DFT results

r2SCAN on r2SCAN+rVV10 geometries run on adsorbate-free Ru(0001), reacted BCl3 (split into BCl2 (on Ru) and Cl (on Ru)), coverage 0.99 per nm² (remark: other products may be lower) finished: work function with the adsorbate = 4.88 eV